DFT results

According to transition-state theory on ωB97M(2)//PBE0-D3(BJ), the gas-phase reaction SnMe3(tBu) → SnHMe3 + Me2C=CH2 (remark: not checked against measurements) has a log10 of the high-pressure-limit unimolecular rate constant k∞ in s⁻¹ at 200 °C of -24.0, a log10 of the high-pressure-limit unimolecular rate constant k∞ in s⁻¹ at 300 °C of -17.4 and a log10 of the high-pressure-limit unimolecular rate constant k∞ in s⁻¹ at 400 °C of -12.7.
At the ωB97M-V/C-PCM//B3LYP-D4 with no outer waters and a literature proton hydration energy level, the ionization equilibrium HCN ⇌ H⁺ + CN⁻ (aqueous) (ligand, in any protonation state: cyanide) (remark: the same calculation in ωB97M-V/SMD missed its lab check) shows a pKa (25 °C) of 8.6.
At the DFT (r2SCAN) level, a Ga atom (bonded to 5 O; to 4 O without the defect; 3.50 Å from the defect) at an O vacancy (charge +2; the missing O was bonded to 4 In; nearest metals In at 2.3 Å, In at 2.3 Å, In at 2.6 Å, In at 2.6 Å and In at 3.3 Å) in amorphous In-Ga-Zn-O (In:Ga:Zn = 4:2:3) (remark: such values missed their lab check; a learned potential made the glass) shows a nuclear quadrupole coupling constant C_Q of ⁷¹Ga of -23.5 MHz and an electric-field-gradient (EFG) asymmetry η of 0.54.
At the PBE0-D3(BJ)//ωB97X-D3(BJ) level, gaseous Rh(MeCp)(CO) (name: carbonyl(methylcyclopentadienyl)rhodium) (remark: not checked against measurements; a ground state's spin is unsure) shows a vertical IE of 6.76 eV, an adiabatic IP of 6.60 eV, an electron affinity at the fixed neutral geometry of 1.06 eV and an EA_adiab of 1.42 eV.
According to harmonic transition-state theory on optB88-vdW//rev-vdW-DF2, the decomposition of surface-bound CHCHC to surface-bound CCHC and hydrogen adatom on Rh(211) (remark: the same calculation in rev-vdW-DF2 missed its lab check on barriers) has a base-10 logarithm of the forward reaction rate constant in s⁻¹ at 200 °C of 3.3, a base-10 logarithm of the forward reaction rate constant in s⁻¹ at 300 °C of 5.1, a base-10 logarithm of the forward reaction rate constant in s⁻¹ at 400 °C of 6.4 and a log10(k_rev/s⁻¹) at 300 °C, per site at unit coverages of 7.5.
According to PBE0-D3(BJ)//ωB97X-D3(BJ), the gas-phase ion-pair formation e⁻ + Nb(NtBu)(OH)2 → Nb(OH)2⁻ + NtBu⁺ (rearranged) + e⁻ (remark: not checked against measurements) has a minimum energy thermochemically required for the reaction at 0 K of 10.66 eV.
At the PBEsol on HSE06 geometries level, the B_Si–v_N pair in disilicon dinitride oxide [Cmc2₁, No. 36] (-1 charge state, S = 1/2, symmetry close to C1) (remark: this charge is never the stable one) shows a total boron spin population of 0.27 electrons, a total nitrogen spin population of 0.17 electrons, a total oxygen spin population of 0.09 electrons and a total silicon spin population of 0.46 electrons.
At the transition-state theory on ωB97M-V//r2SCAN+rVV10 level, the reaction O-H* + butanal → O-(butanal·H)* on amorphous MoO3 with 4.1 OH per nm² (a model of molybdenum's native oxide) (1.46 nm² cell, gas at 10 Pa) (remark: r2SCAN+rVV10 missed its lab check on sticking probabilities; an upper limit; from a constrained structure, not a true saddle; one patch of a glass that a learned potential made; with estimated vibrations) shows an Ea(from adsorbed state, 250 °C) in the Arrhenius rate law of 0.77 eV, a log10 of the first-order rate constant for reaction of the adsorbed species, in s⁻¹, at 250 °C of 4.4, a log10 of the backward rate constant (s⁻¹) at 250 °C of 5.3 and a lg(rf / s⁻¹) per site, reverse reaction excluded, T = 250 °C of -0.4.
According to DFT (r2SCAN), a Zn atom (bonded to 3 O and 1 H; to 4 O without the defect; 1.72 Å from the defect) at an O vacancy holding one H (charge -1; as H on metal; the missing O was bonded to 2 Ga and 1 Zn; nearest metals Ga at 1.8 Å, Zn at 1.9 Å, Ga at 2.7 Å, Ga at 3.1 Å and Ga at 3.4 Å) in amorphous In-Ga-Zn-O (In:Ga:Zn = 1:1:4) (remark: not checked against measurements; a learned potential made the glass; it may ionize in a larger cell; metals trap two of the electrons, and in HSE06 such forms are almost never as stable as charge +1; without the cell's charged background, about 0.2 eV higher per unit of positive charge; with the core hole its sign may differ) has an initial-state Zn 1s binding energy relative to the average for zinc in the defect-free film of 0.59 eV and an initial-state Zn 1s core-level binding energy shift relative to the same atom in the defect-free structure of 0.52 eV.
At the PBE0-D3(BJ)//ωB97X-D3(BJ) level, the reaction TiF₄(OH₂)(g) + e⁻ → TiF₃(OH₂)⁺(g) + F(g) + 2e⁻ (remark: not checked against measurements) shows a minimum energy thermochemically required for the reaction at 0 K of 12.82 eV.
At the binary-encounter-Bethe (BEB) theory on Hartree-Fock orbitals with an ωB97M-V threshold level, gaseous Co(CO)2 (name: dicarbonylcobalt) (remark: not checked against measurements; Hartree-Fock's electronic state may differ from DFT's) shows a total electron ionization cross section at 50 eV of 7.26 Å², a total electron ionization cross section at 70 eV of 8.09 Å², a total electron ionization cross section at 100 eV of 8.31 Å², a total electron ionization cross section at 200 eV of 7.31 Å², a total electron ionization cross section at 500 eV of 4.76 Å² and a total electron ionization cross section at 1000 eV of 3.03 Å².
At the PBE0-D3(BJ)//ωB97X-D3(BJ) level, bond scission in a free RhH(OAc)₂ molecule to form RhH(OAc) and OAc (remark: not checked against measurements) shows a bond dissociation energy (BDE) at 0 K of 3.97 eV.